Formula	Space group	System	Theory	Remark	Result	experimental value
rhombohedral Ga₃Bi₅Cl₁₂(0001) surface	R3̄c	Bi-terminated, with 3 Cl beneath	r2SCAN+rVV10	-	tensile surface stress averaged over directions 0.3 N/m	-
tetragonal Mo₃Y₂O₁₂	P4̄2₁m	O monovacancy (VO), site 8f at 0.04 0.81 0.1, in the growth that favours it most	r2SCAN with HSE06 band edges	further charges may be stable	formation energy with Fermi level in mid gap 0.57 eV	-
trigonal SrGeTeO₆	P312	Ge-on-Te antisite defect (GeTe)	hybrid DFT (HSE06)	-	transition level above valence band (-1/-2) 2.32 eV; transition level below conduction band (-1/-2) 2.81 eV	-
double perovskite TaInBa₂O₆	-	N substituting for O (NO), in the growth that favours it most	r2SCAN with HSE06 band edges	-	formation energy with Fermi level in mid gap 1.63 eV	-
monoclinic NaSi	C2/c	P substituting for Si (PSi), site 8f at 0.06 0.2 0.69	r2SCAN with HSE06 band edges	-	transition level above valence band (+1/0) 1.07 eV; transition level below conduction band (+1/0) 0.60 eV	-
LaMgGe	P4/nmm	(101) surface, ending in La over Mg	DFT (r2SCAN)	-	work function 2.53 eV	-
4H-SiC	-	Si–O complex (Si_C–Oᵢ)	hybrid DFT (HSE06)	the host may rearrange around Si_C–O_i(+4); Si_C–O_i(+4) may not be converged	metastable transition level above valence band (+4/+3) 0.43 eV; metastable transition level below conduction band (+4/+3) 2.71 eV	-
Bi6HfO8(PO4)2	C2	Sn on Bi's site, site 4c at 0.01 0 0.35, in the growth that favours it most	r2SCAN with HSE06 band edges	-	formation energy with Fermi level in mid gap 1.87 eV	-
orthorhombic Cu₃PSe₂S₂	Pmn2₁	Mg substituting for Cu (MgCu), site 2a at 0 0.17 0, in the growth that favours it most	r2SCAN with HSE06 band edges	-	formation energy with Fermi level in mid gap 1.18 eV	-
cubic Ag	Fm3̄m	vacancy-assisted diffusion of substitutional Mg on Ag sites, fcc	DFT (r2SCAN)	-	migration barrier (in all three dimensions) 0.59 eV; top of the highest hop in which the guest moves 0.41 eV; activation energy of diffusion 1.44 eV; vacancy formation energy 0.86 eV; solute-vacancy binding energy (positive if they attract) 0.01 eV	-
Hf2PdSb3	P-4m2	(100) surface, ending in HfPdSb over HfSb2	DFT (r2SCAN)	-	work function 4.41 eV	-
α-BeCl2	Ibam	Be vacancy	hybrid DFT (HSE06)	-	transition level above valence band (+1/0) 0.22 eV; transition level below conduction band (+1/0) 7.63 eV; transition level above valence band (0/-1) 2.95 eV; transition level below conduction band (0/-1) 4.90 eV; transition level above valence band (-1/-2) 3.40 eV; transition level below conduction band (-1/-2) 4.45 eV	-
monoclinic IrBaO₃	C2/m	neutral O monovacancy (VO), site 8j at 0.11 0.26 0.58, O-rich	DFT (r2SCAN)	-	unrelaxed formation energy 3.25 eV; change of net moment 0.2 μB	-
orthorhombic PtCoAgO₄(101) surface	Imma	terminated by half a plane of Co, with Ag beneath	r2SCAN+U	-	surface energy 1.54 J/m²	-
hexagonal CuEuP(101̄1) surface	P6₃/mmc	terminated by half a plane of Eu, with Cu beneath	DFT (r2SCAN)	-	tensile surface stress averaged over directions -0.1 N/m	-
ZnSO4	Pnma	interstitial Zn	r2SCAN with HSE06 band edges	further charges may be stable; By its imaginary polar vibration the perfect crystal would distort at 0 K, and these numbers are for the undistorted form	emission width at 300 K (hole capture at charge 0) 0.90 eV	-
B4 ZnO	-	N–Na complex (NO–NaZn)	PBE0	N_O–Na_Zn(+4) may not be converged	transition level above valence band (+4/+2) 0.97 eV	-
monoclinic BeSiAsP	Cc	C substituting for P (CP)	r2SCAN with HSE06 band edges	-	transition level above valence band (0/-1) 0.05 eV; transition level below conduction band (0/-1) 1.66 eV	-
tetragonal Ti₂Tb₂O₅S₂	I4/mmm	O monovacancy (VO), site 8g at 0 0.5 0.1	DD-RSH-CAM	further charges may be stable; 4f levels left out	transition level above valence band (+2/+1) 1.57 eV; transition level below conduction band (+2/+1) 1.04 eV; transition level above valence band (+1/0) 2.14 eV; transition level below conduction band (+1/0) 0.47 eV	-
triclinic Al₁₁O₁₅N	P1	N-on-Al antisite defect (NAl), site 1a at 0.52 0.24 0.86, in the growth that favours it most	r2SCAN with HSE06 band edges	further charges may be stable	formation energy with Fermi level in mid gap 7.76 eV	-
m-ZrO₂	-	Ga–vacancy complex (GaZr–VO)	hybrid DFT (HSE06)	-	metastable transition level above valence band (+1/0) 4.23 eV; metastable transition level below conduction band (+1/0) 0.98 eV; metastable transition level above valence band (0/-1) 3.25 eV; metastable transition level below conduction band (0/-1) 1.96 eV	-
triclinic YPSe₃S(011) surface	P1̄	terminated by Se (out of YSe), with Se, P, Y (out of YSe) and S beneath	r2SCAN+rVV10	-	tensile surface stress averaged over directions 0.0 N/m	-
tetragonal Co₂B	I4/mcm	dilute solid solution of arsenic	DFT (r2SCAN)	it replaces B	heat of solution at saturation 2.32 eV; change of volume 10.5 Å³ per solute atom	-
cubic InCa(100) surface	Pm3̄m	terminated by half a plane of Ca, with In beneath	DFT (r2SCAN)	-	surface energy 1.01 J/m²	-
tetragonal AlCd₂AgS₄	I4̄2m	F substituting for S (FS)	r2SCAN with HSE06 band edges	further charges may be stable	transition level above valence band (+1/-1) 1.94 eV; transition level below conduction band (+1/-1) 0.53 eV	-
brezinaite (Cr3S4)	C2/m	(20-1) surface, ending in S over Cr	DFT (r2SCAN)	-	outer atoms move out from slab middle (S) -0.03 Å	-
orthorhombic CoFeB(010) surface	Fmmm	Fe-terminated, with 2 B beneath and, on the other side, terminated by 2 Co, with Fe beneath	DFT (r2SCAN)	-	mean surface energy 2.84 J/m²; mean tensile surface stress averaged over directions 2.0 N/m	-
LaVO4	P21/c	interstitial V, in the growth that favours it most	r2SCAN with HSE06 band edges	-	formation energy with Fermi level at valence band top (charge +5) -10.90 eV; formation energy with Fermi level at valence band top (charge +4) -9.40 eV; formation energy with Fermi level at valence band top (charge +3) -7.22 eV; formation energy with Fermi level at valence band top (charge +2) -4.63 eV; formation energy with Fermi level at valence band top (charge +1) -1.13 eV; formation energy with Fermi level at valence band top (charge 0) 2.85 eV	-
hexagonal Ru₃Sc₃Ge₂B(101̄0) surface	P6̄2m	Sc-terminated, with Ge beneath	DFT (r2SCAN)	-	outer atoms move out from slab middle (Sc) -0.13 Å	-
monoclinic Ir₂La₅	C2/c	dilute solid solution of phosphorus	DFT (r2SCAN)	it replaces Ir; with a chemical potential of -2.08 eV for the replaced atom	heat of solution from its element -3.17 eV	-
monoclinic C₁₀H₁₂La₂O₁₆	P2₁/c	N substituting for O (NO), site 4e at 0.03 0.7 0.1, in equilibrium with the phases into which the crystal would decompose	r2SCAN+rVV10 with HSE06 band edges	-	formation energy with Fermi level at valence band top (charge +1) -0.60 eV; formation energy with Fermi level at valence band top (charge 0) 1.82 eV; formation energy with Fermi level at valence band top (charge -1) 5.17 eV	-
Ni2Si	P-62m	(11-21) surface, ending in Si over Ni	DFT (r2SCAN)	-	work function 5.00 eV	Ni2Si (Pnma): work function = 4.94 eV